Calculated properties

GLLB-SC run on Ga8TeSe7 (P3m1, trigonal), +1.5% uniaxial strain along [11-20], other dimensions held finished: computed band gap = 1.07 eV
GGA-PBEsol run on Ni2CoGe3 (P4/mmm, tetragonal) finished: net magnetic moment = 0.08 μB per atom
LAK run on PtMoTa2 (Fm-3m, cubic) finished: volume = 17.2 Å³ per atom
TPSS run on CaYTeSe (R3m) (remark: doubtful: it includes the strain energy of another functional's geometry) finished: formation energy = -1.78 eV per atom
BEEF-vdW run on VPdGa (P-62m) (remark: doubtful) finished: formation energy = -0.21 eV per atom
r2SCAN meta-GGA run on Cd5S3SeTe (R3m, rhombohedral) finished: lattice constant a = 4.284 Å, lattice constant c = 52.59 Å, density = 5.154 g/cm³, mean distance to the nearest neighbour = 2.590 Å
r2SCAN+SOC run on ZnAgCd2 (P4mm, tetragonal), on the lattice of Au2AgZn finished: density of states within about 0.2 eV of the Fermi level = 0.216 states/eV per atom
r2SCAN meta-GGA run on BeZnTe2 (Cm) (remark: doubtful) finished: mean electron effective mass = 0.41 electron masses
GGA-PBEsol run on AlGa4ScSb6 (P3m1, trigonal) finished: lowest optical phonon at the zone centre (negative if imaginary) = 10.84 cm⁻¹
HSE06+D3(BJ) run on GeBiSe3 (R-3) finished: volume = 26.1 Å³ per atom
GGA-PBEsol run on CuP (Cmcm, orthorhombic), on the lattice of RuP (remark: doubtful) finished: electron-phonon coupling constant λ = 1.199
GGA-PBEsol run on In4PtPd3 (Pm, monoclinic) (remark: without LO-TO splitting) finished: highest zone-center phonon frequency = 191 cm⁻¹